## KBaOsO4 (space group I4mm)
DFT (r2SCAN) results
energy of formation: -1.93 eV/atom

## hafnium vanadium boride Hf₂VB₆ (space group P6/mmm, no. 191)
DFT (r2SCAN) results
plasma frequency: 3.58 eV
rms Fermi velocity: 4.69 ×10⁵ m/s
resistivity times mean free path: 19.6 ×10⁻¹⁶ Ω m²
lowest plasma frequency: 3.38 eV
highest plasma frequency: 3.96 eV
resistivity times mean free path along best axis: 15.4 ×10⁻¹⁶ Ω m²

## Ba-Au-Zn-Sn compound Ba₂Au₆ZnSn (space group C2/m, no. 12)
DFT (r2SCAN) results
unscreened plasma energy of free electrons: 3.36 eV
least unscreened plasma energy over polarisations: 2.41 eV
lowest plasmon: 9.31 eV
plasmonic quality −ε1/ε2 at 633 nm: 0.47
sunlight absorbed by an opaque piece: 37 %
daylight through a 10 nm film: 31 %

## Rb3Bi2InS6 (space group C2/m)
r²SCAN+rVV10 results
calculated least direct gap with spin-orbit coupling: 1.56 eV